{"compound": "Ca₃InBi₂N", "space_group": "Immm", "method": "r2SCAN+rVV10", "average QTAIM atomic volume of Ca [Å^3]": 14.4, "average QTAIM atomic volume of In [Å^3]": 20.6, "average QTAIM atomic volume of Bi [Å^3]": 49.2, "average QTAIM atomic volume of N [Å^3]": 15.9}
{"compound": "YbAu2", "space_group": "I4/mmm", "method": "r²SCAN", "formation energy [eV atom⁻¹]": -0.82}